Calculated properties

(010)-oriented Hf3P2 surface in No. 62, slab thickness = 3.6 Å; PBEsol; avg. NN distance r_NN: 2.529 Å; film thickness (nucleus to nucleus): 2.350 Å; shortest interatomic distance: 2.487 Å
(100)-oriented Ti2Hf3N5 surface in No. 12, slab thickness = 18.2 Å; PBE; avg. NN distance r_NN: 2.139 Å; film thickness (nucleus to nucleus): 16.92 Å; shortest interatomic distance: 2.016 Å
KHg2, (110) film, about 11 Å thick, with Cd for the outermost Hg; PBEsol; avg. NN distance r_NN: 3.139 Å; vertical distance between the top and bottom atoms: 9.849 Å; nearest-neighbour separation between a substitutional atom and the host film: 2.924 Å
Na2SeO4 in Fddd, (010) surface, 7.8 Å film; r2SCAN; avg. NN distance r_NN: 1.834 Å; film thickness (nucleus to nucleus): 6.985 Å; shortest interatomic distance: 1.638 Å
(0001)-oriented hcp rhodium surface in No. 194, slab thickness = 17.5 Å; PBE; avg. NN distance r_NN: 2.690 Å; film thickness (nucleus to nucleus): 15.32 Å; shortest interatomic distance: 2.679 Å
WSSe in No. 164, sheet, 3 monolayers; r²SCAN+D3(BJ); avg. NN distance r_NN: 2.450 Å; vertical distance between the top and bottom atoms: 16.01 Å; mean layer spacing: 6.391 Å
Ti2O (dititanium oxide), (10-11) film, roughly 11 Å in thickness, outermost Ti sites occupied by Ag; PBE; avg. NN distance r_NN: 2.088 Å; vertical distance between the top and bottom atoms: 9.753 Å; nearest-neighbour separation between a substitutional atom and the host film: 2.672 Å
alpha-Fe2O3 in R-3c, (0001) surface, 8.8 Å film; r2SCAN; avg. NN distance r_NN: 1.873 Å; film thickness (nucleus to nucleus): 8.098 Å; shortest interatomic distance: 1.806 Å
PAsO4 in No. 62, sheet, 1 layer thick; PBE+D3(BJ); avg. NN distance r_NN: 1.596 Å; vertical distance between the top and bottom atoms: 4.845 Å; lattice parameter along the a axis: 5.140 Å; lattice parameter b: 7.169 Å
(101)-oriented C16 FeZr2 surface, slab thickness = 6.3 Å; r2SCAN; avg. NN distance r_NN: 2.506 Å; film thickness (nucleus to nucleus): 4.652 Å; shortest interatomic distance: 2.462 Å
Bi4Sb2Te7S2, sheet; PBEsol; avg. NN distance r_NN: 2.905 Å; vertical distance between the top and bottom atoms: 7.657 Å; lattice parameter along the a axis: 4.232 Å; lattice parameter b: 21.97 Å; mean bond length at the Te site for 3-fold coordination: 3.087 Å; mean bond length at the S site for 3-fold coordination: 2.726 Å
(11-20)-oriented V2STe2 surface in No. 187, slab thickness = 3.8 Å; PBEsol; avg. NN distance r_NN: 2.475 Å; film thickness (nucleus to nucleus): 2.678 Å; shortest interatomic distance: 2.185 Å
Pb3Ge2Si in P3m1, (11-20) surface, 9.0 Å film; PBE; avg. NN distance r_NN: 2.749 Å; film thickness (nucleus to nucleus): 7.577 Å; shortest interatomic distance: 2.693 Å
4H-SnS2 in P63mc, sheet, 2 layers; PBE+D3(BJ); avg. NN distance r_NN: 2.583 Å; vertical distance between the top and bottom atoms: 8.826 Å; mean layer spacing: 5.860 Å
(10-10)-oriented Al3Cu2 surface in No. 164, slab thickness = 14.4 Å; PBE; avg. NN distance r_NN: 2.481 Å; film thickness (nucleus to nucleus): 13.33 Å; shortest interatomic distance: 2.463 Å
Fe (iron), (111) film, roughly 12 Å in thickness, outermost Fe sites occupied by V; PBEsol (remark: doubtful); avg. NN distance r_NN: 2.355 Å; vertical distance between the top and bottom atoms: 11.06 Å; nearest-neighbour separation between a substitutional atom and the host film: 2.256 Å
α-mercurous molybdate in No. 15, sheet, 2 monolayers; r²SCAN+rVV10; avg. NN distance r_NN: 1.906 Å; vertical distance between the top and bottom atoms: 10.41 Å; mean layer spacing: 5.874 Å
(001)-oriented Nb2CN surface in No. 59, slab thickness = 18.8 Å; PBEsol; avg. NN distance r_NN: 2.163 Å; film thickness (nucleus to nucleus): 17.15 Å; shortest interatomic distance: 2.063 Å
InTe (indium monotelluride) in No. 194, sheet, 1 layer thick; r²SCAN+D3(BJ); avg. NN distance r_NN: 2.814 Å; vertical distance between the top and bottom atoms: 5.542 Å; lattice parameter along the a axis: 4.312 Å
(11-20)-oriented Al4TiLa surface in No. 191, slab thickness = 6.7 Å; PBEsol; avg. NN distance r_NN: 2.738 Å; film thickness (nucleus to nucleus): 4.636 Å; shortest interatomic distance: 2.584 Å
(111)-oriented L12 scandium trialuminide surface, slab thickness = 9.4 Å; PBEsol; avg. NN distance r_NN: 2.848 Å; film thickness (nucleus to nucleus): 7.329 Å; shortest interatomic distance: 2.835 Å
(11-20)-oriented Ge4Si3C surface in No. 160, slab thickness = 5.6 Å; r2SCAN; avg. NN distance r_NN: 2.213 Å; film thickness (nucleus to nucleus): 4.811 Å; shortest interatomic distance: 1.581 Å
(100)-oriented AuCoTi2Ge2 surface in No. 31, slab thickness = 5.7 Å; PBEsol; avg. NN distance r_NN: 2.444 Å; film thickness (nucleus to nucleus): 5.229 Å; shortest interatomic distance: 2.283 Å
beta-Sn in I41/amd, (100) surface, 8.9 Å film; PBE; avg. NN distance r_NN: 3.044 Å; film thickness (nucleus to nucleus): 5.623 Å; shortest interatomic distance: 3.019 Å